{"formula": "Ta6As5P", "sg": "P-62m", "xc": "MACE-MPA-0 (machine-learned potential)", "average volume per atom [Å3/atom]": 17}
{"formula": "CsKSeS", "sg": "P3m1, trigonal", "xc": "DFT (PBEsol)", "lowest zone-center optical phonon frequency (negative if imaginary) [cm-1]": 68.52, "average high-frequency dielectric constant": 3.518, "polarization-averaged long-wavelength refractive index": 1.876}
{"formula": "Ag3TiF7", "sg": "R3m, rhombohedral", "case": "uniaxial strain ∥ [11-20]: +2%, transverse dimensions constant", "xc": "r2SCAN meta-GGA", "E(ε) − E(0) [meV atom⁻¹]": 1.389, "axial stress under uniaxial loading (tensile positive) [GPa]": 1.605}
{"formula": "cubic trisodium antimonide", "sg": "Fm-3m, cubic", "case": "+1% [001] uniaxial strain", "xc": "DFT (PBEsol)", "lowest zone-center optical phonon frequency (negative if imaginary) [cm-1]": 84.31}
{"formula": "Ca6Pd2SbAu3", "sg": "Immm, orthorhombic", "xc": "DFT (PBEsol)", "formation energy [eV/atom]": -0.7}
{"formula": "Cd2Mg5O7", "sg": "R3m, rhombohedral", "xc": "vdW-DF-cx", "effective mass of electrons [m_0]": 0.32}
{"formula": "Na2Pt3Se4", "sg": "Fmmm, orthorhombic", "xc": "vdW-DF-cx", "formation energy [eV/atom]": -0.5}
{"formula": "SrMg2O3", "sg": "Immm, orthorhombic", "xc": "DFT (PBEsol)", "lowest zone-center optical phonon frequency (negative if imaginary) [cm-1]": 104.4, "average high-frequency dielectric constant": 3.586, "polarization-averaged long-wavelength refractive index": 1.894}
{"formula": "Cd3Hg2S5", "sg": "I-4m2, tetragonal", "xc": "DFT (PBEsol)", "average volume per atom [Å3/atom]": 25}
{"formula": "Sr3Ti2GeO9", "sg": "P-3m1", "case": "on the lattice of Sr3Ti2SnO9", "xc": "HSE06 hybrid DFT", "theoretical minimum direct band gap [eV]": 3.884}
{"formula": "Nb4AsP3", "sg": "Pmm2, orthorhombic", "case": "-4.5% isotropic strain within the (001) plane", "xc": "r2SCAN meta-GGA", "longest P–X distance (X = first-shell neighbor) [Å]": 2.525, "perpendicular strain ε⊥ along the (001) normal [%]": 4.815}
{"formula": "ZrGe", "sg": "P21/m", "xc": "r2SCAN meta-GGA", "average volume per atom [Å3/atom]": 19}
{"formula": "MoRuGe", "sg": "P-6m2, hexagonal", "xc": "r2SCAN meta-GGA", "lowest zone-center optical phonon frequency (negative if imaginary) [cm-1]": 102.3, "ρab (phonon-limited, 300 K) [μΩ cm]": 13.92, "c-axis ρe-ph at 300 K [μΩ cm]": 15.53, "electron-phonon coupling parameter": 0.292, "electron mean free path λ (300 K) [nm]": 10.58}
{"formula": "ringwoodite (dimagnesium silicate)", "case": "-1.2% isotropic strain within the (001) plane", "xc": "r2SCAN meta-GGA", "lowest zone-center optical phonon frequency (negative if imaginary) [cm-1]": 208.9, "average high-frequency dielectric constant": 2.894, "polarization-averaged long-wavelength refractive index": 1.701, "extraordinary minus ordinary refractive index": 0.008, "measured": "unstrained Mg2SiO4 (forsterite, Pnma): size of the birefringence = 0.035 (at 589 nm, gamma minus alpha); unstrained Mg2SiO4 (olivine): refractive index = 1.651 (at 589 nm, mean index)"}
{"formula": "NiAu", "sg": "P4/nmm, tetragonal", "case": "under 6 GPa pressure", "xc": "LDA+SOC", "magnetic moment per atom [μ_B/atom]": 0.2}
{"formula": "CaPdSi", "sg": "P4/nmm, tetragonal", "xc": "GAM", "N(E) within ~0.2 eV of EF [states/eV per atom]": 0.611}
{"formula": "LaZrCu2Sb2", "sg": "P-3m1", "case": "on the lattice of LaZrPd2Sb2", "xc": "HSE06 hybrid DFT", "theoretical bandgap energy [eV]": 0.0}
{"formula": "WV2S5Te", "sg": "Cm", "xc": "HISS", "magnetic moment per atom [μ_B/atom]": 0.2}
{"formula": "CaAg2GeS4", "sg": "I222, orthorhombic", "case": "+0.75% [100] uniaxial strain", "xc": "DFT (PBEsol)", "E(ε) − E(0) [meV atom⁻¹]": 0.206, "axial stress under uniaxial loading (tensile positive) [GPa]": 0.417}
{"formula": "Mg3AuGa3Ge2", "sg": "P-62m", "xc": "rVV10", "average volume per atom [Å3/atom]": 20}
{"formula": "Ru4NiRh3P4", "sg": "P-43m", "xc": "HSEsol", "remark": "doubtful", "N(E) within ~0.4 eV of EF [states/eV per atom]": 0.461}
{"formula": "CuGeAsTe", "sg": "R3m", "xc": "DFT (PBEsol)", "average volume per atom [Å3/atom]": 24}
{"formula": "Nb3Ru4Ag", "sg": "I4/mmm, tetragonal", "xc": "r2SCAN+SOC", "formation energy [eV/atom]": -0.2}
{"formula": "BaSr3Zn2", "sg": "P4mm, tetragonal", "case": "-1% [001] uniaxial strain", "xc": "DFT (PBEsol)", "remark": "without LO-TO splitting", "highest Γ-point phonon frequency [cm-1]": 116}